Simulation summary

amorphous InGaZnO4 (cooled at 270 K/ps), In atom (bonded to 5 O; to 6 O without the defect; 2.79 Å from the defect) at interstitial H (charge +1; as a hydroxyl; nearest metals Ga at 2.4 Å, In at 2.6 Å, In at 2.8 Å, Zn at 2.9 Å and Ga at 3.1 Å) by r2SCAN (remark: not checked against measurements; a learned potential made the glass; without the cell's charged background, about 0.2 eV higher per unit of positive charge; with the core hole its sign may differ) -> initial-state In 1s binding-energy shift (relative to its element's mean in the defect-free film) 0.05 eV, initial-state In 1s binding-energy shift (relative to the same atom without the defect) 0.21 eV